First-principles data

DFT-r2SCAN run on a-InGaZnO4 obtained at a quenching rate of 270 K ps⁻¹, Ga atom (bonded to 4 O at 1.82 to 1.89 Å) (the higher in coupling of 2 such), quenched sample no. 8, free of defects (remark: such values missed their lab check; a learned potential made the glass) finished: ⁷¹Ga quadrupole coupling C_Q (eQV_zz/h) = 20.1 MHz, quadrupolar asymmetry parameter ηQ = 0.48
r2SCAN ΔSCF on r2SCAN+rVV10 geometries run on α-cristobalite SiO2(101) with 4.9 Q³ silanols/nm², C atom (in a molecule with no bond to the surface; bonded to 2 H and 2 C; C-C 1.49 to 1.52 Å) of intact adsorbed butanal, surface concentration Γ = 0.61 nm⁻² (remark: not checked against measurements; at best metastable, as a reacted form is lower) finished: core-level C 1s binding-energy shift (relative to C bonded to 2 H and 2 C in gaseous butanal, 1.50 and 1.52 Å from its heavy neighbours) = 0.11 eV, initial-state part of the C 1s shift (relative to C bonded to 2 H and 2 C in gaseous butanal, 1.50 and 1.52 Å from its heavy neighbours) = 0.79 eV, final-state (screening) part of the C 1s shift (relative to C bonded to 2 H and 2 C in gaseous butanal, 1.50 and 1.52 Å from its heavy neighbours) = -0.68 eV
ωB97M-V without VV10//ωB97X-D3(BJ) run on gaseous SiCl2Br, name: bromodichlorosilyl radical (remark: not checked against measurements) finished: mean static electronic polarizability ⟨α⟩ = 11.5 Å³
r2SCAN+rVV10 run on one vanadium atom on free-standing monolayer 1H-WSe2 with one tungsten vacancy, as adsorbed, bottom-side approach finished: electrons lost by V according to Bader charge analysis = 1.16 e, Hirshfeld spin population of V, N↑ − N↓ = 2.56 Bohr magnetons, total magnetic moment = 1 Bohr magnetons, minimum V–Se distance = 2.35 angstrom